compound  space group  case  theory  remark  result
fluorite-type CoSi2  Fm-3m  vacancy of Co  PBEsol  not checked against measurements  ΔE$_{f}$ at a hydrostatic volume change ΔV/V$_{0}$ = -1.5% -86 meV; ΔE$_{f}$ at a hydrostatic volume change ΔV/V$_{0}$ = +1.5% 72 meV; formation energy shift under -2% in-plane biaxial strain on (001) -79 meV; formation energy shift under +2% in-plane biaxial strain on (001) 76 meV; change in defect formation energy at -1% strain under uniaxial stress along [100] -12 meV; change in defect formation energy at +1% strain under uniaxial stress along [100] 13 meV
monoclinic HfO$_{2}$  No. 14  Br$_\text{O}$ defect, charge-state-specific ground-state geometry  HSE06  not checked against measurements  hydrostatic strain-induced shift in formation energy for charge state q = +3 at ΔV/V = -1.5%, with E$_{F}$ at the valence band maximum 216 meV; hydrostatic strain-induced shift in formation energy for charge state q = +3 at ΔV/V = +1.5%, with E$_{F}$ at the valence band maximum -269 meV; change in defect formation energy at -2% biaxial strain in the (001) plane for charge state +3, with the Fermi level at the VBM 317 meV; change in defect formation energy at +2% biaxial strain in the (001) plane for charge state +3, with the Fermi level at the VBM -477 meV; formation energy relative to the unstrained crystal at -1% strain under [100] uniaxial stress, charge +3, Fermi energy at the valence band edge 18 meV; formation energy relative to the unstrained crystal at +1% strain under [100] uniaxial stress, charge +3, Fermi energy at the valence band edge -30 meV
diamond cubic Si  Fd-3m  Ag on Si's site, in its lowest form at each charge  HSE06  the spin is unsure  hydrostatic strain-induced shift in formation energy for charge state q = +1 at ΔV/V = -1.5%, with E$_{F}$ at the valence band maximum 52 meV; hydrostatic strain-induced shift in formation energy for charge state q = +1 at ΔV/V = +1.5%, with E$_{F}$ at the valence band maximum -54 meV; strain-induced change in formation energy of the defect in charge state +1 with the Fermi level at the valence band maximum, most favourable orientation, (001) biaxial strain of -2% 64 meV; strain-induced change in formation energy of the defect in charge state +1 with the Fermi level at the valence band maximum, most favourable orientation, (001) biaxial strain of +2% -70 meV; formation enthalpy change of the defect in charge state +1 with uniaxial loading along [110] to -1% strain, preferred orientation, Fermi energy at the valence-band edge 26 meV; formation enthalpy change of the defect in charge state +1 with uniaxial loading along [110] to +1% strain, preferred orientation, Fermi energy at the valence-band edge -14 meV
beta-Si$_{3}$N$_{4}$  -  B$_\text{Si}$–O$_\text{N}$ center, charge-state-specific ground-state geometry  HSE06  the pair may not be bound; not checked against measurements  hydrostatic strain-induced shift in formation energy for charge state q = -2 at ΔV/V = -1.5%, with E$_{F}$ at the valence band maximum -125 meV; hydrostatic strain-induced shift in formation energy for charge state q = -2 at ΔV/V = +1.5%, with E$_{F}$ at the valence band maximum 111 meV; change in defect formation energy at -2% biaxial strain in the (001) plane for charge state -2, with the Fermi level at the VBM -654 meV; change in defect formation energy at +2% biaxial strain in the (001) plane for charge state -2, with the Fermi level at the VBM 502 meV; formation enthalpy change of the defect in charge state -2 with uniaxial loading along [100] to -1% strain, preferred orientation, Fermi energy at the valence-band edge -120 meV; formation enthalpy change of the defect in charge state -2 with uniaxial loading along [100] to +1% strain, preferred orientation, Fermi energy at the valence-band edge 62 meV
baddeleyite (ZrO$_{2}$)  -  Al$_\text{Zr}$–V$_\text{O}$ center, charge-state-specific ground-state geometry  HSE06  not checked against measurements  hydrostatic strain-induced shift in formation energy for charge state q = +1 at ΔV/V = -1.5%, with E$_{F}$ at the valence band maximum -80 meV; hydrostatic strain-induced shift in formation energy for charge state q = +1 at ΔV/V = +1.5%, with E$_{F}$ at the valence band maximum 53 meV; change in defect formation energy at -2% biaxial strain in the (001) plane for charge state +1, with the Fermi level at the VBM -436 meV; change in defect formation energy at +2% biaxial strain in the (001) plane for charge state +1, with the Fermi level at the VBM 239 meV; formation energy relative to the unstrained crystal at -1% strain under [100] uniaxial stress, charge +1, Fermi energy at the valence band edge -42 meV; formation energy relative to the unstrained crystal at +1% strain under [100] uniaxial stress, charge +1, Fermi energy at the valence band edge 41 meV
wurtzite AlN  -  N$_\text{Al}$ defect, charge-state-specific ground-state geometry  HSE06  not checked against measurements  hydrostatic strain-induced shift in formation energy for charge state q = +2 at ΔV/V = -1.5%, with E$_{F}$ at the valence band maximum -212 meV; hydrostatic strain-induced shift in formation energy for charge state q = +2 at ΔV/V = +1.5%, with E$_{F}$ at the valence band maximum 202 meV; change in defect formation energy at -2% biaxial strain in the (001) plane for charge state +2, with the Fermi level at the VBM -788 meV; change in defect formation energy at +2% biaxial strain in the (001) plane for charge state +2, with the Fermi level at the VBM 722 meV; formation enthalpy change of the defect in charge state +2 with uniaxial loading along [100] to -1% strain, preferred orientation, Fermi energy at the valence-band edge -146 meV; formation enthalpy change of the defect in charge state +2 with uniaxial loading along [100] to +1% strain, preferred orientation, Fermi energy at the valence-band edge 137 meV
argutite (GeO$_{2}$)  -  F$_\text{O}$–V$_\text{O}$ center, charge-state-specific ground-state geometry  HSE06  not checked against measurements  hydrostatic strain-induced shift in formation energy for charge state q = +1 at ΔV/V = -1.5%, with E$_{F}$ at the valence band maximum 86 meV; hydrostatic strain-induced shift in formation energy for charge state q = +1 at ΔV/V = +1.5%, with E$_{F}$ at the valence band maximum -100 meV; change in defect formation energy at -2% biaxial strain in the (001) plane for charge state +1, with the Fermi level at the VBM 337 meV; change in defect formation energy at +2% biaxial strain in the (001) plane for charge state +1, with the Fermi level at the VBM -442 meV; formation enthalpy change of the defect in charge state +1 with uniaxial loading along [100] to -1% strain, preferred orientation, Fermi energy at the valence-band edge 45 meV; formation enthalpy change of the defect in charge state +1 with uniaxial loading along [100] to +1% strain, preferred orientation, Fermi energy at the valence-band edge -64 meV
wurtzite GaN  P63mc  P on N's site next to interstitial F, in its lowest form at each charge  HSE06  not checked against measurements  hydrostatic strain-induced shift in formation energy for charge state q = -1 at ΔV/V = -1.5%, with E$_{F}$ at the valence band maximum 424 meV; hydrostatic strain-induced shift in formation energy for charge state q = -1 at ΔV/V = +1.5%, with E$_{F}$ at the valence band maximum -412 meV; change in defect formation energy at -2% biaxial strain in the (001) plane for charge state -1, with the Fermi level at the VBM 768 meV; change in defect formation energy at +2% biaxial strain in the (001) plane for charge state -1, with the Fermi level at the VBM -876 meV; formation enthalpy change of the defect in charge state -1 with uniaxial loading along [100] to -1% strain, preferred orientation, Fermi energy at the valence-band edge 76 meV; formation enthalpy change of the defect in charge state -1 with uniaxial loading along [100] to +1% strain, preferred orientation, Fermi energy at the valence-band edge -172 meV
zinc-blende InP  F-43m  O on P's site, in its lowest form at each charge  HSE06  -  hydrostatic strain-induced shift in formation energy for charge state q = +1 at ΔV/V = -1.5%, with E$_{F}$ at the valence band maximum -131 meV; hydrostatic strain-induced shift in formation energy for charge state q = +1 at ΔV/V = +1.5%, with E$_{F}$ at the valence band maximum 124 meV; change in defect formation energy at -2% biaxial strain in the (001) plane for charge state +1, with the Fermi level at the VBM -100 meV; change in defect formation energy at +2% biaxial strain in the (001) plane for charge state +1, with the Fermi level at the VBM 269 meV; formation energy relative to the unstrained crystal at -1% strain under [110] uniaxial stress, charge +1, Fermi energy at the valence band edge 11 meV; formation energy relative to the unstrained crystal at +1% strain under [110] uniaxial stress, charge +1, Fermi energy at the valence band edge 70 meV
α-Al2O3  R-3c  Co on Al's site, in its lowest form at each charge  HSE06  not checked against measurements  hydrostatic strain-induced shift in formation energy for charge state q = 0 at ΔV/V = -1.5% -2 meV; hydrostatic strain-induced shift in formation energy for charge state q = 0 at ΔV/V = +1.5% 2 meV; ΔE$_{form}$ (-2% biaxial strain, (001) plane, q = 0) -11 meV; ΔE$_{form}$ (+2% biaxial strain, (001) plane, q = 0) -6 meV; formation energy change ΔE$_{form}$ of the defect in charge state 0 (uniaxial stress ∥ [100], -1% strain) 0 meV; formation energy change ΔE$_{form}$ of the defect in charge state 0 (uniaxial stress ∥ [100], +1% strain) 0 meV
NiSi2  Fm-3m  Ga on Si's site  PBEsol  not checked against measurements  ΔE$_{f}$ at a hydrostatic volume change ΔV/V$_{0}$ = -1.5% 16 meV; ΔE$_{f}$ at a hydrostatic volume change ΔV/V$_{0}$ = +1.5% -16 meV; formation energy shift under -2% in-plane biaxial strain on (001) 23 meV; formation energy shift under +2% in-plane biaxial strain on (001) 12 meV; change in defect formation energy at -1% strain under uniaxial stress along [100] 5 meV; change in defect formation energy at +1% strain under uniaxial stress along [100] 1 meV
monoclinic Ga$_{2}$O$_{3}$  -  O$_\text{i}$–O$_\text{i}$ center, charge-state-specific ground-state geometry  HSE06  not checked against measurements  hydrostatic strain-induced shift in formation energy for charge state q = 0 at ΔV/V = -1.5% 310 meV; hydrostatic strain-induced shift in formation energy for charge state q = 0 at ΔV/V = +1.5% -307 meV; ΔE$_{form}$ (-2% biaxial strain, (001) plane, q = 0) 113 meV; ΔE$_{form}$ (+2% biaxial strain, (001) plane, q = 0) -100 meV; formation energy change ΔE$_{form}$ of the defect in charge state 0 (uniaxial stress ∥ [100], -1% strain) -50 meV; formation energy change ΔE$_{form}$ of the defect in charge state 0 (uniaxial stress ∥ [100], +1% strain) 46 meV